Simulation summary

| crystal | space group | system | functional | result | experimental value |
|---|---|---|---|---|---|
| ZnCu₂SiTe₃S | P1 | - | r2SCAN | electronic contribution to the dielectric constant from r2SCAN 9.91 | - |
| Ag2MnSiSe4 | Pc | (101) surface | r2SCAN | E_surf 0.37 J/m^2 | - |
| Ir₈Fe | I4/mmm | - | r2SCAN | maximum atomic magnetic moment μ_max 3.07 μ_B; volume magnetization μ0M 0.17 T; abs((N_↑ − N_↓)/(N_↑ + N_↓)) at EF 17 %; energy change from FM to the most stable non-FM ordering 103 meV per magnetic atom | - |
| Ca2ScSbO6 | P21/c | - | HSE06 | calculated min. direct gap 5.98 eV; calculated Eg (with SOC) 5.79 eV | - |
| Co₃Fe₂Mn(1 0 3) slab | P4/mmm | - | r2SCAN | workfunction 4.69 eV | - |
| NiHgF₆ | R-3 | - | r²SCAN+U | K0 38 GPa | - |
| Lu2WO6 | P42/mnm | temperature: 300, mass of: W, mass: 127.6 | Boltzmann equation in r²SCAN, with W's mass set to 127.6 | relative coherence contribution to the lattice thermal conductivity at room temperature (BTE, r2SCAN, one element's mass changed) 4.12 %; 4-phonon to total scattering rate ratio τ_4ph⁻¹/τ_tot⁻¹ for heat-carrying modes with one element's mass rescaled (phonon BTE, r2SCAN, 300 K) 8.6 %; Λ50 at room temperature (phonon BTE, r2SCAN, mass of one element changed) 47.6 nm; κph,a (300 K, r2SCAN BTE, modified mass for one atomic species) 10.20 W/mK; phonon thermal conductivity along the b axis at room temperature from r²SCAN Boltzmann transport calculations with the mass of one atomic species modified 10.20 W/mK; c-axis lattice thermal conductivity at room temperature from the Boltzmann transport equation in r2SCAN with the atomic mass of one element altered 11.08 W/mK | - |
| Ag₂S₃(0 1 0) slab | Fdd2 | - | r²SCAN+rVV10 | ionisation energy 5.29 eV | - |
| SrPd2Zn3 | P6/mmm | - | r2SCAN | bulk resistivity at room temperature 12.3 μΩ·cm | - |
| alpha′-CoFe | - | - | revTPSS | crystallographic density Dx 8.63 g cm⁻³; total density of states (TDOS) at EF 0.62 per eV per atom | density 8.23 g/cm³ (wairauite, calculated from X-ray cell) |
| SnLa₂Se | I4₁/amd | - | HSE06 | formation energy -1.57 eV per atom | - |
| Bi₂SnPd₆ | I4mm | - | r²SCAN+rVV10 | K0 110 GPa | - |
| ZnCu₄Pt₃ | Pmmm | - | r2SCAN | total magnetic moment per atom 0.00 μB per atom | - |
| WYN₃ | C2/c | - | r²SCAN, over all directions | electron effective mass m* 1.83 m_e | - |
| RuZn6 | Pm-3 | - | r2SCAN | crystallographic density Dx 7.53 g cm⁻³; energy above the convex hull of competing phases 268 meV/atom; cohesive energy of the solid 2.04 eV per atom; total density of states (TDOS) at EF 0.45 per eV per atom | - |
| B2 AlPd(2 1 1) slab | - | - | r2SCAN | workfunction 4.65 eV | - |